zinc-blende CdS(1 1 0) / r2SCAN+rVV10 / valence band maximum below the vacuum level 6.3 eV [observed: CdS (phase not stated): ionisation energy = 6.7 eV (single crystal, (110) face, 1x1 surface)]
Sr8Ca18MgO27 in R-3m, (01-12) surface / DFT-r2SCAN / valence band maximum below the vacuum level 3.9 eV
Ga4GeAs2S(1 0 2) in I-42m / r2SCAN+rVV10 / valence band maximum below the vacuum level 5.3 eV
BaZn2O3(0 1 1) in Immm / DFT-r2SCAN / valence band maximum below the vacuum level 3.3 eV
defect chalcopyrite ZnGa2S4 in I-4, (100) surface / DFT-r2SCAN / valence band maximum below the vacuum level 6.5 eV
clinopyroxene SrMnGe2O6(1 1 0) / r2SCAN+U / valence band maximum below the vacuum level 5.7 eV
SrZr2O5(1 0 0) in Pnma / DFT-r2SCAN / valence band maximum below the vacuum level 5.2 eV
Cs2MgCl4(0 0 1) in I4/mmm / DFT-r2SCAN / valence band maximum below the vacuum level 6.1 eV
CsNdZnTe3(0 1 0) in Cmcm / DFT-r2SCAN (remark: 4f levels left out) / valence band maximum below the vacuum level 3.1 eV
BaAgBi(10-11) in P63/mmc / DFT-r2SCAN / valence band maximum below the vacuum level 2.7 eV
AgMg2GaSe4(1 0 2) in I-42m / DFT-r2SCAN / valence band maximum below the vacuum level 5.8 eV
AgCdInS3 in C2221, (011) surface / r2SCAN+rVV10 / valence band maximum below the vacuum level 6.1 eV
CuMnO3 in P-1, (001) surface / DFT-r2SCAN / valence band maximum below the vacuum level 6.2 eV
Na2ZnSiO4 in Pc, (010) surface / r2SCAN+rVV10 / valence band maximum below the vacuum level 5.4 eV
Gd3YO6(21-34) in R-3 / DFT-r2SCAN / valence band maximum below the vacuum level 4.5 eV
MgAl2As2(10-14) in R-3m / DFT-r2SCAN / valence band maximum below the vacuum level 3.9 eV
Y2IrO6(0 1 0) in P212121 / DFT-r2SCAN / valence band maximum below the vacuum level 5.1 eV
ZnSO4(1 1 0) in F-43m / r2SCAN+rVV10 / valence band maximum below the vacuum level 8.3 eV
La2TiO5(2 1 0) in Pnma / DFT-r2SCAN / valence band maximum below the vacuum level 6.1 eV
Sr4Zr3O10(0 0 1) in Pbca / DFT-r2SCAN / valence band maximum below the vacuum level 4.4 eV
Sr2TcO4(0 0 1) in I4/mmm / DFT-r2SCAN / valence band maximum below the vacuum level 2.6 eV
tetragonal GeO2(2 0 1) / DFT-r2SCAN / valence band maximum below the vacuum level 7.6 eV
Ba4Mg(CN2)4F2(1 0 0) in P21/c / DFT-r2SCAN / valence band maximum below the vacuum level 5.8 eV
Y8Sc7InO24(0 2 1) in P-1 / DFT-r2SCAN / valence band maximum below the vacuum level 6.4 eV
RuSi15N32(0001) in R-3 / DFT-r2SCAN / valence band maximum below the vacuum level 4.5 eV
Sr3MoO6(21-34) in R-3 / DFT-r2SCAN / valence band maximum below the vacuum level 4.0 eV
TiGe2O6(1 1 0) in C2/c / r2SCAN+rVV10 / valence band maximum below the vacuum level 7.9 eV
Ca2YNbO6(1 0 -1) in P21/c / DFT-r2SCAN / valence band maximum below the vacuum level 5.8 eV
Zn3(AsO4)2(0 1 1) in P21/c / r2SCAN+rVV10 / valence band maximum below the vacuum level 8.0 eV
SrZn2As2 in Pnma, (102) surface / DFT-r2SCAN / valence band maximum below the vacuum level 2.8 eV
BaHf(BO3)2(0001) in R-3c / DFT-r2SCAN / valence band maximum below the vacuum level 4.2 eV
Sn4Se3S in Pmn21, (010) surface / DFT-r2SCAN / valence band maximum below the vacuum level 4.7 eV